| compound | symmetry | method | result |
|---|---|---|---|
| C8H16CuN6O7 | P-1 | r²SCAN+rVV10 | nearest neighbours (O–H) 0.97 Å; nearest neighbours (N–H) 1.02 Å; nearest neighbours (C–H) 1.08 Å; nearest neighbours (C–O) 1.23 Å; nearest neighbours (C–N) 1.34 Å; nearest neighbours (Cu–N) 1.96 Å |
| CaSnSr2Te4 | P2/m | r²SCAN+rVV10 shifted to the HSE06 gap | refractive index at 589 nm (at 5° from a) 3.11; refractive index at 589 nm (nearly perpendicular to the ab plane) 3.19; refractive index at 589 nm (along b) 3.26 |
| PaTa6Cl18 | R-3 | r²SCAN+rVV10 | elastic constant (C15) -4.4 GPa |
| HfNb4Ta | C2/m | DFT (r2SCAN) | elastic constant (C46) -4.2 GPa |
| Al2Sc13 | P-1 | DFT (r2SCAN) | resistivity times mean free path along worst axis 69.3 ×10⁻¹⁶ Ω m²; spin polarisation of current 14 % |
| N4ScTi2Zr | P2/m | DFT (r2SCAN) | interband ε2 (3 eV) 2.5; interband ε2 (5 eV) 6.8 |
| BiMg2Pd | Pmma | DFT (r2SCAN) | width of hyperbolic range 0.00 eV; mean interband ε2 from 800 to 2500 nm 39 |
| Ag2GeHgS2Te2 | C2 | r²SCAN+rVV10 | electron density of states mass 0.11 m_e; effective density of conduction states at 300 K 9.3e+17 per cm³; distance to the next conduction band 1.64 eV; hole mass 0.92 m_e; hole density of states mass 2.4 m_e; effective density of valence states at 300 K 9.3e+19 per cm³ |
| AgCu2F8Sr | I-4 | DFT (r2SCAN) | magnetic moment 0.08 μB/atom |
| CuO2Rb | Cmcm | DFT (r2SCAN) | field gradient Vzz (Rb) 3.25 ×10²¹ V/m²; field gradient's asymmetry (Rb) 0.34; quadrupole coupling size (Rb) 10.5 MHz; highest NQR line (Rb) 5.35 MHz; field gradient Vzz (Cu) -10.5 ×10²¹ V/m²; field gradient's asymmetry (Cu) 0.21 |
| Br6CeNi | P-31m | r²SCAN+U+rVV10 | largest spin moment within a sphere 1.62 μB |
| AuBa3Sr | Pm-3m | DFT (r2SCAN) | nearest neighbours (Ba–Au) 3.26 Å; nearest neighbours (Ba–Sr) 4.61 Å |
| BaSrPd10 | Pmmm | DFT (r2SCAN) | absorption of a small sphere in water (400 to 700 nm) 19 μm²/μm³; absorption of a small sphere in water (700 to 1350 nm) 4.6 μm²/μm³ |
| Ge2IrY | Immm | DFT (r2SCAN) | bulk modulus 134 GPa |
| CuHS | P21 | r²SCAN+rVV10 | hole mass (along a) 0.75 m_e; hole mass (along b) 2.6 m_e; hole mass (normal to the ab plane) 4.2 m_e |
| In3IrNa3O8 | R-3m | DFT (r2SCAN) | formation energy -1.66 eV/atom |